Computed values

OFR2 gives Sr2CaAg3 (P4/mmm) (remark: doubtful: it includes the strain energy of another functional's geometry) a formation enthalpy of -0.21 eV/atom.
PET-OMat-S (machine-learned potential) predicts that CuAgHgGeS4 (I-4) has a formation enthalpy of -0.26 eV/atom.